We ran DFT (r2SCAN) on an ordered alloy formed by replacing 1 out of every 16 W atoms with In in W [Im-3m] (neutral W15In cell of symmetry Pm-3m, in tension along [100], other stresses relaxed) and found that its transverse strain (perpendicular to the load and to [010], at 15% tensile strain) is -4.8 %, its transverse strain (perpendicular to the load and to [010], at 17.5% tensile strain) is -5.7 %, its transverse strain (perpendicular to the load and to [010], at 18.1% tensile strain) is -5.9 %, its transverse strain (perpendicular to the load and to [010], at 18.8% tensile strain) is -6.2 %, its transverse strain (perpendicular to the load and to [010], at 19.4% tensile strain) is -6.5 % and its transverse strain (perpendicular to the load and to [010], at 20% tensile strain) is -6.8 %.